a ligand-exchange intermediate for BBr3(g) + Al(CH3)2Cl(g) → BBr2Cl(g) + Al(CH3)2Br(g) (singlet state, after bond formation but before bond cleavage) was studied in ωB97M-V//ωB97X-D3(BJ) (remark: not checked against measurements), where its enthalpy at 298 K relative to the separated reactants equals -39.4 kJ/mol.

Within ωB97M-V//ωB97X-D3(BJ), the reactant complex of the gas-phase protolysis Cu(P(CH3)3)(acac) + N2H4 → Cu(P(CH3)3)(NH2NH) + Hacac (singlet; Hacac: acetylacetone (enol), acac: acetylacetonate) (remark: not checked against measurements) is found to have an enthalpy at 298 K relative to the separated reactants of -45.6 kJ/mol.

Within ωB97M-V//ωB97X-D3(BJ), the reactant complex of the gas-phase protolysis Ta(OH)2F3 + H2O → Ta(OH)3F2 + HF (singlet) (remark: not checked against measurements) is found to have an enthalpy at 298 K relative to the separated reactants of -72.0 kJ/mol.

Within PBE0-D3(BJ)//ωB97X-D3(BJ), the reactant-side complex (gas-phase protolysis, MoO2(CH3O)Br + CH3OH → MoO2(CH3O)2 + HBr) (spin-zero state) (remark: not checked against measurements) is found to have an enthalpy at 298 K relative to the separated reactants of -41.1 kJ/mol.

the reactant complex of the gas-phase protolysis WO2Cl2 + CH3CH(CH3)OH → WO2(CH3CH(CH3)O)Cl + HCl (singlet) was studied in ωB97M-V//ωB97X-D3(BJ) (remark: not checked against measurements), where its enthalpy at 298 K relative to the separated reactants equals -60.3 kJ/mol.

the product complex of the gas-phase ligand exchange WH(CH3)5 + BH3 → WH2(CH3)4 + BH2CH3 (singlet) was studied in PBE0-D3(BJ)//ωB97X-D3(BJ) (remark: not checked against measurements), where its enthalpy at 298 K relative to the separated reactants equals -169.2 kJ/mol.

the post-reaction complex of the ligand exchange RuF5 + TiCl4 → RuClF4 + TiCl3F in the gas phase (spin-3/2 state) was studied in r2SCAN-D4//ωB97X-D3(BJ) (remark: not checked against measurements), where its enthalpy at 298 K relative to the separated reactants equals -187.3 kJ/mol.

the entrance complex for the YCl2 + CH3Cl abstraction channel of the gas-phase YCl3 + CH3 reaction (multiplicity: doublet) was studied in PBE0-D3(BJ)//ωB97X-D3(BJ) (remark: not checked against measurements), where its enthalpy at 298 K relative to the separated reactants equals -51.3 kJ/mol.

the reactant complex (RC) of the oxidative addition Ru(CH2CHCH2)2(g) + H2O(g) → RuH(CH2CHCH2)2(OH)(g) (spin-zero state) was studied in r2SCAN-D4//ωB97X-D3(BJ) (remark: not checked against measurements), where its enthalpy at 298 K relative to the separated reactants equals -58.6 kJ/mol.

an intermediate of the gas-phase ligand exchange Ru(Me-amd)2(CO)2 + BCl3 → Ru(Me-amd)Cl(CO)2 + BCl2N(C(CH3)(NCH3))(CH3) (singlet, with both the old and the new bonds; Me-amd: N,N'-dimethylacetamidinate) was studied in PW6B95-D3(BJ)//ωB97X-D3(BJ) (remark: not checked against measurements), where its enthalpy at 298 K relative to the separated reactants equals -124.6 kJ/mol.

Within PW6B95-D3(BJ)//ωB97X-D3(BJ), the product complex of the gas-phase ligand exchange Sb(N(CH3)2)3 + AlH3 → SbH(N(CH3)2)2 + AlH2(N(CH3)2) (spin-zero state) (remark: not checked against measurements) is found to have an enthalpy at 298 K relative to the separated reactants of -224.7 kJ/mol.

Within r2SCAN-D4//ωB97X-D3(BJ), the reactant complex of the gas-phase ligand exchange WBr5 + Al(CH3)3 → W(CH3)Br4 + Al(CH3)2Br (doublet) (remark: not checked against measurements; strong spin-orbit coupling is left out) is found to have an enthalpy at 298 K relative to the separated reactants of -33.7 kJ/mol.

the product complex of the gas-phase silylation Sn(N(CH3)2)4 + SiH4 → Sn(N(CH3)2)3(SiH3) + HN(CH3)2 (singlet) was studied in PBE0-D3(BJ)//ωB97X-D3(BJ) (remark: not checked against measurements), where its enthalpy at 298 K relative to the separated reactants equals -63.0 kJ/mol.

Within PW6B95-D3(BJ)//ωB97X-D3(BJ), the product complex of the gas-phase ligand exchange Ni(acac)2 + AlI3 → Ni(acac)I + Al(acac)I2 (triplet; acac: acetylacetonate) (remark: not checked against measurements; a ground state's spin is unsure) is found to have an enthalpy at 298 K relative to the separated reactants of -208.5 kJ/mol.

the reactant complex of the gas-phase reaction MoCp2 + SiF(OH)(OSiH3)2 → MoH(OSiF(OSiH3)2)Cp2 (triplet; second reactant: a molecular model of a silanol beside a fluoride; surface modeled: silica) was studied in PBE0-D3(BJ)//ωB97X-D3(BJ) (remark: not checked against measurements), where its enthalpy at 298 K relative to the separated reactants equals -41.9 kJ/mol.

Within ωB97M-V//ωB97X-D3(BJ), the product complex of the gas-phase ligand exchange Ni(Me-amd)2 + SiH2Cl2 → Ni(Me-amd)Cl + SiH2ClN(C(CH3)(NCH3))(CH3) (singlet; Me-amd: N,N'-dimethylacetamidinate) (remark: not checked against measurements; spin-contaminated) is found to have an enthalpy at 298 K relative to the separated reactants of -100.2 kJ/mol.

Within ωB97M-V//ωB97X-D3(BJ) (ωB97X-V for some structures), a ligand-exchange intermediate for MoBr4(g) + Al(CH3)3(g) → Mo(CH3)Br3(g) + Al(CH3)2Br(g) (on the triplet surface, with both reactant-side and product-side bonds) (remark: not checked against measurements) is found to have an enthalpy at 298 K relative to the separated reactants of -77.7 kJ/mol.

the reactant complex of the gas-phase protolysis Pt(CH3O)(MeCp)(CH3)2 + CH3OH → Pt(CH3O)2(MeCp)(CH3) + CH4 (spin-zero state) was studied in PW6B95-D3(BJ)//ωB97X-D3(BJ) (remark: not checked against measurements), where its enthalpy at 298 K relative to the separated reactants equals -43.3 kJ/mol.

Within r2SCAN-D4//ωB97X-D3(BJ), the reactant complex of the gas-phase protolysis Ir(EtCp)(CO)2 + HCl → IrCl(CO)2 + EtCpH (singlet; EtCpH: 1-ethylcyclopentadiene) (remark: not checked against measurements) is found to have an enthalpy at 298 K relative to the separated reactants of -31.9 kJ/mol.

Within ωB97M-V//ωB97X-D3(BJ), the reactant complex of the gas-phase protolysis Ru(CH3)Cp(CO)2 + HCOOH → Ru(HCOO)(CH3)(CO)2 + CpH (spin-zero state) (remark: not checked against measurements) is found to have an enthalpy at 298 K relative to the separated reactants of -24.1 kJ/mol.

the product complex of the gas-phase ligand exchange Ti(N(CH3)2)2Cl2 + Al(CH3)3 → Ti(N(CH3)2)2(CH3)Cl + Al(CH3)2Cl (spin-zero state) was studied in PBE0-D3(BJ)//ωB97X-D3(BJ) (remark: not checked against measurements), where its enthalpy at 298 K relative to the separated reactants equals -96.4 kJ/mol.

the product complex of the gas-phase abstraction Pt(MeCp)(CH3)3 + O → Pt(cyclo[C(CH2)CHCHCHCH])(CH3)3 + OH (triplet) was studied in PW6B95-D3(BJ)//ωB97X-D3(BJ) (remark: not checked against measurements), where its enthalpy at 298 K relative to the separated reactants equals -64.7 kJ/mol.

an intermediate of the gas-phase ligand exchange W(CH3)3Br2 + Al(CH3)3 → W(CH3)4Br + Al(CH3)2Br (doublet, with both the old and the new bonds) was studied in r2SCAN-D4//ωB97X-D3(BJ) (ωB97X-V for some structures) (remark: not checked against measurements; strong spin-orbit coupling is left out), where its enthalpy at 298 K relative to the separated reactants equals -27.0 kJ/mol.

Within PW6B95-D3(BJ)//ωB97X-D3(BJ), the precursor complex in the gas-phase ligand metathesis of HfH2I2 with BH3 giving HfH3I and BH2I (spin-zero state) (remark: not checked against measurements) is found to have an enthalpy at 298 K relative to the separated reactants of -245.4 kJ/mol.

the reactant complex of the gas-phase ligand exchange WBr5 + SiH3N(CH3)2 → W(N(CH3)2)Br4 + SiH3Br (doublet) was studied in PBE0-D3(BJ)//ωB97X-D3(BJ) (remark: not checked against measurements; strong spin-orbit coupling is left out), where its enthalpy at 298 K relative to the separated reactants equals -65.5 kJ/mol.

Within PW6B95-D3(BJ)//ωB97X-D3(BJ), the precursor complex in the gas-phase ligand metathesis of ScCl3 with BBr3 giving ScBrCl2 and BBr2Cl (spin-zero state) (remark: not checked against measurements) is found to have an enthalpy at 298 K relative to the separated reactants of -57.3 kJ/mol.

the reactant-side complex (gas-phase protolysis, TaI5 + CH3CH2OH → Ta(CH3CH2O)I4 + HI) (spin-zero state) was studied in PW6B95-D3(BJ)//ωB97X-D3(BJ) (remark: not checked against measurements), where its enthalpy at 298 K relative to the separated reactants equals -79.8 kJ/mol.

the product complex of the gas-phase abstraction Ni(tmeda)Cl2 + NH2 → Ni(CH3N(CH2)CH2CH2N(CH3)CH3)Cl2 + NH3 (doublet; tmeda: tetramethylethylenediamine) was studied in r2SCAN-D4//ωB97X-D3(BJ) (remark: not checked against measurements; spin-contaminated), where its enthalpy at 298 K relative to the separated reactants equals -175.4 kJ/mol.

the precursor complex in the gas-phase ligand metathesis of GeCl2(CH3)2 with Al(CH3)3 giving GeCl(CH3)3 and Al(CH3)2Cl (spin-zero state) was studied in PBE0-D3(BJ)//ωB97X-D3(BJ) (remark: not checked against measurements), where its enthalpy at 298 K relative to the separated reactants equals -37.7 kJ/mol.

the reactant-side complex (gas-phase protolysis, AlH(CH3O)(CH3) + CH3OH → AlH(CH3O)2 + CH4) (spin-zero state) was studied in r2SCAN-D4//ωB97X-D3(BJ) (remark: not checked against measurements), where its enthalpy at 298 K relative to the separated reactants equals -87.0 kJ/mol.

the reactant complex of the gas-phase protolysis Zr(N(CH3)2)4 + CH3OH → Zr(N(CH3)2)3(CH3O) + HN(CH3)2 (singlet) was studied in PBE0-D3(BJ)//ωB97X-D3(BJ) (remark: not checked against measurements), where its enthalpy at 298 K relative to the separated reactants equals -37.4 kJ/mol.

the reactant complex of the gas-phase abstraction Ru(CH3)Cp(CO)2 + CH3 → Ru(CH2)Cp(CO)2 + CH4 (multiplicity: doublet) was studied in PW6B95-D3(BJ)//ωB97X-D3(BJ) (remark: not checked against measurements), where its enthalpy at 298 K relative to the separated reactants equals -1.9 kJ/mol.